Compound, Symmetry, System, Method, Remark, Result
C20H56Br, Pm, "wavelength: 633, thickness: 10", r2SCAN, -, "minimum plasma frequency over polarization directions 0.00 eV; E_p,mid/E_p,max of the three principal plasma energies 0.39; energy width ΔE of the transparent range above the lowest plasmon resonance 7.63 eV; power reflection coefficient at 633 nm 27 %; −Re(ε)/Im(ε) at a wavelength of 633 nm 0.00; L* colour parameter 53"
Ca2CuZn2P3, P63/mmc, -, r2SCAN, -, crystallographic density D_x 4.08 g/cm3; energy above the convex hull of competing phases -1 meV per atom; atomization energy per atom 3.56 eV atom⁻¹
(10-14)-oriented LuSbTe3 surface, R-3m, -, r2SCAN+rVV10, -, γ_surf 0.58 J/m^2
ordered Ba0.5Ca0.5SnTeO6, P21, -, r2SCAN, -, mean atomic volume 13.2 Å³/atom
Hf3O12Sc4, P-1, -, r2SCAN, -, electronic contribution to the dielectric constant 4.47; frequency of the softest optical mode at the Brillouin-zone center 84 1/cm; highest phonon frequency at Γ with the non-analytical term correction 764 1/cm; mean infrared-active phonon frequency 185 1/cm; smallest eigenvalue of the total (electronic + ionic) static dielectric tensor 22.7
(112)-oriented Cs2GePb surface, I41/a, -, r2SCAN, -, ionization potential (IP) 1.78 eV
CaO8ThV2, I-4, temperature: 300, r2SCAN+U, -, "largest eigenvalue of κ_lat (r2SCAN+U, phonon BTE, T = 300 K) 2.69 W m-1 K-1; r2SCAN+U BTE mean phonon thermal conductivity at 300 K neglecting phonon-isotope scattering 2.56 W m-1 K-1; relative weight of four-phonon processes in the scattering of heat-conducting phonons at 300 K (r2SCAN+U Boltzmann transport) 2.8 %; phonon mean free path at 50% cumulative lattice thermal conductivity at 300 K (BTE, r2SCAN+U) 38.2 nm; BTE-calculated LTC along the a axis at 300 K using r2SCAN+U 2.69 W m-1 K-1; κ_lat,b (300 K, BTE, r²SCAN+U) 2.69 W m-1 K-1"
(0001)-oriented BGe3Hf5 surface, P63/mcm, -, r2SCAN, -, electron work function 3.39 eV
As2Bi2O5S, P-1, -, r2SCAN+D4, -, static dielectric constant κ 22.8
OSZr, P213, -, G0W0@r2SCAN, -, computed difference between the direct and fundamental G0W0 band gaps without excitonic effects 0.69 eV
ordered Sn0.25Ge0.75S, R3, -, r2SCANh, without LO-TO splitting, highest Γ-point phonon frequency 299 1/cm
(112)-oriented BeMoO4 surface, F-43m, -, r2SCAN, -, γ_surf 0.35 J/m^2
Cs6Cd6Te11, P1, -, r2SCAN+rVV10, -, bulk modulus B_0 16 GPa
ordered W0.5Mo0.5GeAs, Cm, temperature: 300, Boltzmann equation in the hybrid HSE06, without scattering by electrons, "κ_l,avg (HSE06, T = 300 K) 20.9 W m-1 K-1; lowest principal lattice thermal conductivity (LTC) at 300 K from an HSE06 phonon BTE calculation 18.83 W m-1 K-1; lattice thermal conductivity anisotropy ratio κ_max/κ_min at 300 K (BTE, HSE06) 1.17"
CaCu2H2NiO10V2, P21, -, r2SCAN, -, largest atom-resolved magnetic moment 1.62 μB; μ_0M_s 0.00 T; energy by which FM order is favored over the best competing order -12.6 meV per magnetic atom
KNaS, Pnma, -, r2SCAN, -, formation energy per atom -1.30 eV atom⁻¹
GaSSb, Pnma, -, HSE06, -, computed minimum direct band gap 1.66 eV
(10-1)-oriented ordered Sr0.5Ca0.5O2 surface, C2, -, r2SCAN, -, ionization potential (IP) 4.73 eV
B2Co3Ni, Pma2, -, r2SCAN, -, bulk modulus B_0 268 GPa
Al5Ga2P5S3, Pmc21, -, "an optimally tuned hybrid (PBE-based, with a spin-orbit correction)", -, computed lowest direct band gap minus fundamental band gap from the optimally tuned hybrid 0.26 eV
CuLuTe4Zn2, R3m, -, HSE06, -, electron Fermi-surface complexity factor calculated with the HSE06 hybrid functional 4.6; effective mass m* of electrons along the axis of smallest mass from the HSE06 hybrid functional 0.26 mₑ; maximum eigenvalue of the electron effective mass tensor at the HSE06 level 0.38 mₑ; smallest HSE06 direct gap between the first and second conduction bands near the band edge 0.76 eV; assured electron complexity factor (HSE06) 4.6; assured electron DOS mass m_de calculated with the HSE06 hybrid functional 0.81 mₑ
Be2La2O5, C2/c, -, r2SCAN, -, mean atomic volume 11.4 Å³/atom
CaLa2Te4, I-42d, -, HSE06, -, computed energy band gap 1.83 eV
CdSb2Te4, R-3m, "temperature: 600, bands: hse06, carriers: holes, doping: 19", strained cells' stresses (r2SCAN+rVV10), -, input longitudinal modulus for the AMSET calculation 56 GPa
BaPb, Cmcm, -, anisotropic Eliashberg theory in PBEsol, -, anisotropic Eliashberg T_c 0.0 K
AuLi2TaTe4, C2/m, -, HSE06, -, computed energy band gap 0.00 eV
GeLi3MgP3, P21/m, non-spin-polarized, r2SCAN, -, mean atomic volume 18.6 Å³/atom
KNb3O12Se2, R32, -, r2SCANh, without LO-TO splitting, highest Γ-point phonon frequency 940 1/cm
spinel Al2CdO4, Fd-3m, -, r2SCAN, -, crystallographic density D_x 5.21 g/cm3; energy above the convex hull of competing phases 28 meV per atom; atomization energy per atom 5.50 eV atom⁻¹
Nb2Pb2Te, P4/nmm, -, r2SCAN+rVV10, -, bulk modulus B_0 51 GPa
O7Pt3Zn, Pnma, -, r2SCAN, -, bulk modulus B_0 88 GPa
ordered W0.75Mo0.25Te0.5Se1.5, R3m, -, r2SCAN+rVV10, -, formation energy per atom -0.50 eV atom⁻¹